{"compound": "reaction SiH3CH3* → SiH2CH3* + H* on Si-terminated IrSi(011) (axes b < a < c) precovered with 4.4 PF3 per nm²", "system": "supercell area of 1.57 nm²", "method": "RPBE//rev-vdW-DF2", "remark": "not checked against measurements", "reaction energy relative to isolated adsorbed species, without coadsorbate interactions [eV]": 0.24}